DFT results

Formula & System & Theory & Remark & Result \\
\hline
monoclinic gallium oxide & (V(O)–H(i)) defect complex, 4-coordinate O site, mean O–Ga bond length 2.01 Å, spin-only moments 0 μB (charge +3) and 1 μB (charge +2), charge +2 in a higher-lying local minimum & HISS & one charge is never the lowest (negative U); the pair isn't bound at some charges; the host also self-traps holes; such values missed their lab check & vertical photoluminescence energy for hole capture at charge +2 3.07 eV \\
baddeleyite-type hafnium oxide & Br(O), 3-coordinate O site, mean O–Hf bond length 2.08 Å, spin-only moments 1 μB (charge +4) and 0 μB (charge +3) & DD-r2SCAN & it has rearranged away from the named sites; one charge is never the lowest (negative U); such values missed their lab check & vertical PL energy, conduction band electron captured by the defect at q = +4 4.76 eV \\